Simulation summary

According to GGA-PBEsol, the (101) surface of MnFe4Ni5 (space group P4/m) (8.9 Å film) has a mean density of states in a window of roughly ±0.2 eV centred on E_F of 0.917 states/eV per atom, a spin polarization near the Fermi level of -36.54 % and a largest local spin magnetic moment μ_spin of 3.076 μ_B.

At the vdW-DF3-opt1 level, RuZrSi (space group Cc) shows a mean density of states in a window of roughly ±0.4 eV centred on E_F of 0.422 states/eV per atom.

According to rMS-RPBEl, a neutral Ag vacancy (site 1 of 2) in CuAg₂SiS₄ (space group I-4) (32-atom simulation cell) (remark: doubtful: the average over energy may be far from the value at the Fermi level itself, and can even change the other way) has a mean density of states in a window of roughly ±0.4 eV centred on E_F of 0.624 states/eV per atom.

At the r2SCAN meta-GGA level, Cu substituting for Ag in YPtAg2 (space group I4/mmm) (1 in 18) shows an a of 4.050 Å, a c-axis lattice parameter of 9.123 Å, a mean dopant-site bond length (CN = 12) of 2.946 Å and a relative variation of the volume per atom of -0.713 %.